{"compound": "Si₀.₅Ge₀.₅(100)-2×1 with 1 ML of H (one on every dimer atom)", "system": "Ti atom (in C6H18N3Ti; bonded to 3 N, and to Si of the surface) of the adsorbed product of the step Si-H* + Ti(NMe2)4 → Si-Ti(NMe2)3* + HNMe2, coverage 0.82 per nm²", "method": "PBEsol ΔSCF on r2SCAN+rVV10 geometries", "remark": "not checked against measurements; one random arrangement of the alloy; the product may have lower forms; less sure for a transition metal in a compound", "core-level Ti 2p3/2 binding-energy shift (relative to Ti bonded to 4 N in gaseous Ti(NMe2)4) [eV]": -0.34}